Compound & Space group & Case & Theory & Remark & Result \\
\hline
monoclinic HfO2 & P21/c & interstitial Hf, net spin 0 μB at charge +4 and 1 μB at charge +3 & DFT-r2SCAN & the host also self-traps holes; such values missed their lab check & emission width at 0 K (hole capture at charge +3) 0.47 eV \\
β-Si3N4 & - & Zr incorporated on the Si sublattice, M_tot = 0 μ_B at q = 0, M_tot = 1 μ_B at q = -1 & HISS & such values missed their lab check & emission width at 0 K (electron capture at charge 0) 0.52 eV; emission width at 0 K (hole capture at charge -1) 0.57 eV \\
alpha-Al2O3 & R-3c & S on O's site, net spin 1 μB at charge +5 and 0 μB at charge +4 & DD-r2SCAN & it has rearranged away from the named sites; an unsure charge correction; such values missed their lab check & emission width at 0 K (electron capture at charge +5) 0.64 eV \\
cubic diamond (C) & - & F substitutional, M_tot = 0 μ_B at q = +1, M_tot = 1 μ_B at q = 0 & DFT-r2SCAN & such values missed their lab check & emission width at 0 K (electron capture at charge +1) 0.24 eV; emission width at 0 K (hole capture at charge 0) 0.20 eV \\
GaN & - & antisite N on the Ga sublattice, M_tot = 1 μ_B at q = -1, M_tot = 2 μ_B at q = -2 & DFT-r2SCAN & the spin is unsure; such values missed their lab check & emission width at 0 K (hole capture at charge -2) 0.39 eV \\
α-quartz SiO2 & P3221 & Nb incorporated on the Si sublattice, M_tot = 0 μ_B at q = +1, M_tot = 1 μ_B at q = 0 & DFT-HSE06 & such values missed their lab check & emission width at 0 K (hole capture at charge 0) 0.65 eV \\
beta-Ga2O3 & C2/m & vacancy of Ga, on the Ga site with 4 O neighbours at a mean 1.84 Å, net spin 1 μB at charge -2 and 0 μB at charge -3, in a metastable form at charge -2 & HISS & one charge is never the lowest (negative U); such values missed their lab check & emission width at 0 K (electron capture at charge -2) 0.59 eV \\
Si & - & Zr interstitial, M_tot = 3 μ_B at q = +1, M_tot = 2 μ_B at q = 0 & HISS & the spin is unsure; such values missed their lab check & emission width at 0 K (electron capture at charge +1) 0.09 eV; emission width at 0 K (hole capture at charge 0) 0.11 eV \\
HfSiO4 & I41/amd & vacancy of Si, net spin 2 μB at charge -2 and 1 μB at charge -3 & DFT-HSE06 & one charge is never the lowest (negative U); the spin is unsure; such values missed their lab check & emission width at 0 K (hole capture at charge -3) 0.48 eV \\
hexagonal La2O3 & - & H interstitial, M_tot = 0 μ_B at q = +1, M_tot = 1 μ_B at q = 0 & HISS & one charge is never the lowest (negative U); the host also self-traps holes; such values missed their lab check & emission width at 0 K (hole capture at charge 0) 0.49 eV \\
monoclinic ZrO2 & P21/c & vacancy of Zr, net spin 1 μB at charge -1 and 0 μB at charge -2, in a metastable form at charge -1 & DD-r2SCAN & one charge is never the lowest (negative U); the host also self-traps holes; such values missed their lab check & emission width at 0 K (hole capture at charge -2) 0.55 eV \\
zinc-blende Si0.5Ge0.5 & - & S incorporated on the Si sublattice, ordered compound, not a random alloy, M_tot(q = +1) = 1 μB, M_tot(q = 0) = 0 μB & HISS & such values missed their lab check & emission width at 0 K (electron capture at charge +1) 0.06 eV; emission width at 0 K (hole capture at charge 0) 0.07 eV \\
4H-SiC & P63mc & B interstitial, spin magnetic moments of 0 and 1 μB in charge states +3 and +2, respectively, metastable in charge state +3 & DFT-r2SCAN & such values missed their lab check & emission width at 0 K (electron capture at charge +3) 0.43 eV \\
HfZrO4 & Pc & Mn on Hf's site, net spin 3 μB at charge 0 and 4 μB at charge -1 & DFT-HSE06 & such values missed their lab check & emission width at 0 K (electron capture at charge 0) 0.65 eV \\